Calculated properties

Formula & Symmetry & Case & Functional & Remark & Electron effective mass [m0] \\
\hline
ZnAg$_{2}$SiTe$_{4}$ & I$\bar{4}$, tetragonal & using the Na$_{2}$ZnSiTe$_{4}$ cell parameters & HSE06 & doubtful: it relaxed to a cell whose proportions differ from the given one's by over 8% & 0.12 \\